{"formula": "CuPO₄", "sg": "No. 15", "xc": "r²SCAN+rVV10", "enthalpy of formation [eV atom⁻¹]": -1.62}
{"formula": "Mg₂Ni₃Zn", "sg": "No. 194", "xc": "r²SCAN", "enthalpy of formation [eV atom⁻¹]": -0.21}
{"formula": "TaSiAs", "sg": "P4/nmm", "xc": "r²SCAN", "enthalpy of formation [eV atom⁻¹]": -0.54}
{"formula": "C15 ZrZn₂", "sg": "No. 227", "xc": "r²SCAN", "enthalpy of formation [eV atom⁻¹]": -0.37, "experiment": "formation enthalpy = -148 kJ/mol (298 K)"}
{"formula": "Be₂Ge₂Sb₃P", "sg": "No. 5", "xc": "HSEsol", "enthalpy of formation [eV atom⁻¹]": -0.06}
{"formula": "Hf₂ZrSb", "sg": "No. 63", "xc": "r²SCAN", "enthalpy of formation [eV atom⁻¹]": -0.49}
{"formula": "YHf₃N₄", "sg": "No. 194", "xc": "r²SCAN", "enthalpy of formation [eV atom⁻¹]": -1.93}
{"formula": "NbIr", "sg": "No. 51", "xc": "r²SCAN", "enthalpy of formation [eV atom⁻¹]": -0.58}
{"formula": "stranskiite (CuZn₂(AsO₄)₂)", "xc": "r²SCAN+U", "enthalpy of formation [eV atom⁻¹]": -1.49}
{"formula": "Ra2CoO3", "sg": "Immm", "xc": "r²SCAN+rVV10", "enthalpy of formation [eV atom⁻¹]": -2.17}
{"formula": "NaPt₅Be₄", "sg": "No. 47", "xc": "r²SCAN", "enthalpy of formation [eV atom⁻¹]": -0.44}
{"formula": "Li₂ZnSiTe₄", "sg": "No. 121", "xc": "r²SCAN", "enthalpy of formation [eV atom⁻¹]": -0.61}